Formula & Space group & Theory & c$_{44}$ [GPa] \\
\hline
CoCu & P-6m2 & EAM (force field) & 49.45 \\
CoNiGe4 & R-3m & SevenNet-l3i5 (machine-learned potential) & 18.06 \\